We ran r2SCAN+rVV10 on trigonal Co$_2$AlSi$_2$(0001) on tetragonal Ti$_5$Te$_4$(100) and found that its work of separation (WoS) is 0.655 J m⁻², its shortest distance across the interface is 2.50 Å and its Φ(Co$_2$AlSi$_2$) − Φ(Ti$_5$Te$_4$) is 1.26 eV.

When SSe$_2$Zn$_3$ [Cc] is calculated with HSE06 with spin-orbit coupling where it matters, over all directions, the electron effective mass is 0.16 mₑ.